Computed values

K4Y3ScS8 (R-3m, No. 166); r2SCAN+rVV10; average Bader volume per K atom 20.5 Å3; average Bader volume per Y atom 14.4 Å3; average Bader volume per Sc atom 10.6 Å3; average Bader volume per S atom 32.7 Å3
LiCoS4 (P2_1/c, No. 14); r²SCAN; average Bader volume per Li atom 3.4 Å3; average Bader volume per Co atom 9.5 Å3; average Bader volume per S atom 20.5 Å3
Mg2Ag5In3 (C2/m, No. 12); r²SCAN; average Bader volume per Mg atom 7.5 Å3; average Bader volume per Ag atom 22.8 Å3; average Bader volume per In atom 24.8 Å3
CeNi2Sn2 (P4/nmm, No. 129); r²SCAN; average Bader volume per Ce atom 21.6 Å3; average Bader volume per Ni atom 16.5 Å3; average Bader volume per Sn atom 22.4 Å3
Sc2PdZn (P4/mmm, No. 123); r²SCAN; average Bader volume per Sc atom 11.5 Å3; average Bader volume per Pd atom 26.8 Å3; average Bader volume per Zn atom 22.6 Å3
FeH2Br5 (P2_1/m, No. 11); r2SCAN+U+rVV10; average Bader volume per Fe atom 12.6 Å3; average Bader volume per H atom 5.9 Å3; average Bader volume per Br atom 39.6 Å3
FrMoBr6 (C2/c, No. 15); r2SCAN+U+rVV10; average Bader volume per Fr atom 39.8 Å3; average Bader volume per Mo atom 13.0 Å3; average Bader volume per Br atom 34.4 Å3
Hf4Co4Ge7 (I4/mmm, No. 139); r²SCAN; average Bader volume per Hf atom 14.1 Å3; average Bader volume per Co atom 11.9 Å3; average Bader volume per Ge atom 16.8 Å3
Ag9Ge2O8I (C2/m, No. 12); r²SCAN; average Bader volume per Ag atom 19.2 Å3; average Bader volume per Ge atom 7.8 Å3; average Bader volume per O atom 13.0 Å3; average Bader volume per I atom 39.8 Å3
NH4Te2 (I-42m, No. 121); r2SCAN+rVV10; average Bader volume per N atom 15.9 Å3; average Bader volume per H atom 3.5 Å3; average Bader volume per Te atom 40.7 Å3
MgGa2Sn (P4/mmm, No. 123); r²SCAN; average Bader volume per Mg atom 7.0 Å3; average Bader volume per Ga atom 23.4 Å3; average Bader volume per Sn atom 28.3 Å3
MgCu3Si2 (Immm, No. 71); r²SCAN; average Bader volume per Mg atom 5.5 Å3; average Bader volume per Cu atom 14.5 Å3; average Bader volume per Si atom 17.3 Å3